Simulation summary

r2SCAN meta-GGA run on Cu3SrSi2(001) slab (space group C2/m) finished: E_ads(H) from r2SCAN = -0.35 eV, E_ads(O) from r2SCAN = -1.82 eV, r2SCAN adsorption energy of H relative to that of O = 1.46 eV